compound, case, theory, remark, conduction band minimum below the vacuum level [eV]
CdPb5O6, 2D sheet, r2SCAN+rVV10, doubtful, 2.12
WS2, "sheet, +0.5% biaxial strain in its plane", WC, -, 3.81